crystal	system	functional	mean bismuth–phosphoryl oxygen bond length [Å]	average Bi–OH₂ bond length [Å]	number of H-bonds donated to outer-shell waters	number of H-bonds accepted from outer-shell waters
[Bi(H2PO4)(H2O)7]²⁺(aq)	square antiprismatic, singlet, ligand bound by 1 phosphoryl O, protonated at phosphoryl O ×2; ligand, in any protonation state: phosphate	B3LYP-D4/C-PCM with 12 explicit outer waters	2.309	2.573	14	7
[Bi(C2H6O7P2)(H2O)6]+ in water	dodecahedral, singlet, ligand bound by 2 phosphoryl O, protonated at alcohol O and phosphoryl O ×2; ligand, in any protonation state: 1-hydroxyethane-1,1-diphosphonate	B3LYP-D4/C-PCM with 12 explicit outer waters	2.321	2.595	12	7